Computed values

formula, space group, functional, remark, result
ordered Rb0.5K0.5P3, P4/nbm, GGA-PBEsol, doubtful, electron effective mass m* 0.66 m_0
PbH2S2, P-3m1, LDA, -, computed band gap 0.88 eV
Ag3PO4, Pnma, HSE06+D3(BJ), -, computed E_g (direct) 1.793 eV
CoNiCl6, R-3m, rev-vdW-DF2, -, spin polarization ratio near the Fermi energy 44.79 %; largest atomic spin magnetic moment 0.773 μ_B; configurational energy (P-31m ordering taken as zero) -0.103 meV atom⁻¹